DFT results

r2SCAN-D4//rev-vdW-DF2 predicts that solid C8H24B2N2 (SMILES CC(C)(C)[NH+]1[BH2-][NH+](C(C)(C)C)[BH2-]1) (4-formula-unit primitive cell of the Pbca molecular solid) (remark: the same calculation in rev-vdW-DF2 missed its lab check on differences between like compounds) has a static sublimation energy (no vibrations) of 85.1 kJ/mol, a sublimation enthalpy at 298 K of 80.9 kJ/mol and a D4 dispersion part of the static sublimation energy of 50.5 kJ/mol.

PBE0-D4//rev-vdW-DF2 predicts that solid Zr(C15H27N2)(C7H7) (C15H27N2 has SMILES CC(C)(C)c1nc(C(C)(C)C)c(C(C)(C)C)[n-]1, C7H7 has SMILES C1=CC=C[CH-]C=C1) (molecular solid, P21/c, 4 f.u. per primitive cell) (remark: the same calculation in rev-vdW-DF2 missed its lab check on differences between like compounds) has a static sublimation energy (no vibrations) of 102.8 kJ/mol, a sublimation enthalpy at 298 K (estimated as the static energy minus 2RT) of 97.8 kJ/mol and a D4 dispersion part of the static sublimation energy of 117.6 kJ/mol.

PBE0-D4//rev-vdW-DF2 gives solid Zr(C20H29)(C7H7) (C20H29 has SMILES c1c(C2CCCC2)c[c-](C2CCCC2)c1C1CCCC1, C7H7 has SMILES C1=CC=C[CH-]C=C1) (molecular crystal, space group Pna21, 8 formula units per primitive cell, an ordered model of a disordered crystal) (remark: the same calculation in rev-vdW-DF2 missed its lab check on differences between like compounds) a static sublimation energy (no vibrations) of 136.7 kJ/mol, a sublimation enthalpy at 298 K (estimated as the static energy minus 2RT) of 131.8 kJ/mol and a D4 dispersion part of the static sublimation energy of 160.9 kJ/mol.

PBE0-D4//rev-vdW-DF2 predicts that the sublimation 1/2 Zr2(hmds)2(NMe2)4Cl2(s) → ZrC10ClH30N3Si2(g) (molecular solid, C2/c, 2 f.u. per primitive cell) (remark: the same calculation in rev-vdW-DF2 missed its lab check on differences between like compounds) has a static sublimation energy (no vibrations) of 97.6 kJ/mol and a sublimation enthalpy at 298 K (estimated as the static energy minus 2RT) of 92.6 kJ/mol.